First-principles data

Formula, Space group, System, Theory, Remark, Defect formation enthalpy ΔH_f [eV]
Al1 Mg6 Zn1, "P6̄m2, no. 187", "neutral V_{Al} defect, 48-atom cell, chemical potentials of the pure elements", HSE06 hybrid DFT, doubtful: it includes the strain energy of another functional's geometry, 0.61
Au5 Cu6 Ni1, "Cmmm, no. 65", "neutral V_{Au} defect (site 2 of 3), 36-atom cell, chemical potentials of the pure elements", N12, doubtful: it includes the strain energy of another functional's geometry, 1.75
Zr4AlC2Sb, P-6m2, "neutral Zr vacancy (site 2 of 2), 32-atom cell, from the pure elements", GGA-PBEsol, -, 5.63
Bi1 O8 Sb1 Y2, "Cmmm, no. 65", "neutral Bi_{Y} defect, 24-atom cell, chemical potentials of the pure elements", HSE06 hybrid DFT, doubtful: it includes the strain energy of another functional's geometry, 7.12